First-principles data

Within r²SCAN+rVV10 with PBEsol's Born charges and ε∞, an anatase cell of 16 TiO2 units with indium replacing 1 of the titanium atoms and 1 Li in the interstices (lowest-energy arrangement found, σ = 0, space group Pm, anatase reference axes with a ≤ b, monodomain at 0 K, constant strain) (remark: this method missed its lab check; functionals give different space groups; the cell is polar, so this may be a frozen ferroelectric's response) is found to have an effective dielectric constant along the b axis over a ±1 MV/cm field range of 81.6, an induced dielectric polarization P_ind (E ∥ b, 1 MV/cm) of 7.14 μC cm⁻² and an ESD at 1 MV/cm along b of 2.91 J/cm³.
rock-salt SrO with 2 Ba for Sr in 16 formula units (one quasi-random cell, stress-free, space group Fmmm, pseudocubic axes a ≤ b ≤ c, single domain at 0 K and fixed strain) was studied in LDA (remark: not checked against measurements), where its c-axis large-signal dielectric constant κ for a ±1 MV/cm field swing equals 23.0, its induced polarization along c at 1 MV/cm equals 1.94 μC cm⁻² and its energy-storage density W at E = 1 MV/cm (E ∥ c) equals 0.97 J/cm³.
Ruddlesden-Popper Sr5Ti4O13 with 1 Sr replaced by Ca per 2 formula units (stress-free, space group P1, the ideal Ruddlesden-Popper cell's axes a ≤ b, single domain at 0 K and fixed strain) was studied in LDA (remark: the same calculation in r2SCAN+rVV10 missed its lab check; the cell is polar, so this may be a frozen ferroelectric's response), where its dielectric constant along a between fields of ±1 MV/cm equals 145, its change in a-axis polarization from 0 to 1 MV/cm for the field polarity with the smaller response equals 12.42 μC cm⁻², its dielectric energy density under 1 MV/cm applied in the less polarizable sense along a equals 5.10 J/cm³, its P(1 MV/cm) − P(0) along a in the softer sense equals 13.08 μC cm⁻² and its energy storage density at 1 MV/cm along the a axis, in the softer sense equals 5.40 J/cm³.
rutile TiO2–GeO2 with (101) superlattice ordering (alternating 3 and 1 cation planes, relaxed to zero stress, space group P21/c, ideal rutile axes, single-domain response at constant strain and 0 K) was studied in r²SCAN+rVV10 with PBEsol's Born charges and ε∞ (remark: this method missed its lab check; undoped rutile TiO2 comes out much too soft), where its dielectric constant perpendicular to the layers from a finite difference between ±1 MV/cm equals 52.1, its ΔP⊥ at an out-of-plane field of 1 MV/cm equals 4.52 μC cm⁻² and its energy storage density at 1 MV/cm perpendicular to the layers equals 2.26 J/cm³.
anatase-type TiO2 with 3 B on the Ti sublattice and 1 B in interstitial positions per 16 formula units (lowest-energy arrangement identified, zero stress, space group P1, ideal anatase setting with a ≤ b, monodomain, clamped (constant-strain) response at 0 K) was studied in r²SCAN+rVV10 with PBEsol's Born charges and ε∞ (remark: this method missed its lab check), where its dielectric constant along a between fields of ±1 MV/cm equals 33.9, its change in a-axis polarization from 0 to 1 MV/cm for the field polarity with the smaller response equals 2.87 μC cm⁻², its dielectric energy density under 1 MV/cm applied in the less polarizable sense along a equals 1.42 J/cm³, its P(1 MV/cm) − P(0) along a in the softer sense equals 2.96 μC cm⁻² and its energy storage density at 1 MV/cm along the a axis, in the softer sense equals 1.49 J/cm³.
Within PBEsol, an anatase cell of 16 TiO2 units with indium replacing 1 of the titanium atoms and 1 H in the interstices (lowest-energy arrangement found, σ = 0, space group Pm, anatase reference axes with a ≤ b, monodomain at 0 K, constant strain) (remark: the same calculation in r2SCAN+rVV10 missed its lab check; the cell is polar, so this may be a frozen ferroelectric's response) is found to have a dielectric constant along a between fields of ±1 MV/cm of 77.6, a change in a-axis polarization from 0 to 1 MV/cm for the field polarity with the smaller response of 5.48 μC cm⁻², a dielectric energy density under 1 MV/cm applied in the less polarizable sense along a of 2.57 J/cm³, a P(1 MV/cm) − P(0) along a in the softer sense of 8.09 μC cm⁻² and an energy storage density at 1 MV/cm along the a axis, in the softer sense of 2.97 J/cm³.
perovskite KTaO3 ((110) film at 0% biaxial strain, space group Pm-3m, pseudocubic axes a ≤ b, single domain at 0 K and fixed strain) was studied in LDA (remark: the same calculation in r2SCAN+rVV10 missed its lab check; the soft mode is very sensitive to the pseudopotentials), where its effective out-of-plane k value over ±1 MV/cm equals 130, its out-of-plane induced polarization at 1 MV/cm equals 11.39 μC cm⁻² and its stored energy density U (E = 1 MV/cm, out of plane) equals 5.10 J/cm³.
RP Sr5Ti4O13 ((001) film clamped to the lattice of LaNiO3, space group Ccce, the ideal Ruddlesden-Popper cell's axes a ≤ b, single domain at 0 K and fixed strain) was studied in LDA (remark: the same calculation in r2SCAN+rVV10 missed its lab check), where its effective out-of-plane k value over ±1 MV/cm equals 65.1, its out-of-plane induced polarization at 1 MV/cm equals 5.67 μC cm⁻² and its stored energy density U (E = 1 MV/cm, out of plane) equals 2.78 J/cm³.
perovskite BaZrO3 with 2 Ga substituting for Zr and 1 O vacancy per 8 formula units (most stable configuration found, relaxed to zero stress, Amm2, apc ≤ bpc ≤ cpc, single-domain at 0 K, fixed strain) was studied in r²SCAN+rVV10 with PBEsol's Born charges and ε∞ (remark: not checked against measurements; its symmetry isn't settled), where its c-axis large-signal dielectric constant κ for a ±1 MV/cm field swing equals 42.2, its induced polarization along c at 1 MV/cm equals 3.65 μC cm⁻² and its energy-storage density W at E = 1 MV/cm (E ∥ c) equals 1.81 J/cm³.
Within LDA, rock-salt-structured MgO with 4 B-for-Mg substitutions and 2 Mg vacancies among 16 formula units (lowest-energy ordering found, stress-free Cm structure, pseudocubic setting with a ≤ b ≤ c, clamped single-domain response at 0 K) (remark: not checked against measurements; the rock-salt cell is partly reconstructed; r2SCAN+rVV10 misses the rise in permittivity seen in real (Be,Mg)O films) is found to have a c-axis large-signal dielectric constant κ for a ±1 MV/cm field swing of 7.64, an induced polarization along c at 1 MV/cm of 0.59 μC cm⁻² and an energy-storage density W at E = 1 MV/cm (E ∥ c) of 0.29 J/cm³.